Computed values

At the r²SCAN level, a C vacancy near the interface of SiO2 on 4H-SiC(11-20) (4H-SiC side of interface 2, depth 5.3 Å, site with 4 Si neighbors) (remark: one site in one model; a metastable level in HSE06; the same calculation in HSE06 missed its lab check) shows a (0/-1) charge transition level above the VBM of 4H-SiC of 2.34 eV and a (-1/-2) charge transition level above the VBM of 4H-SiC of 2.37 eV.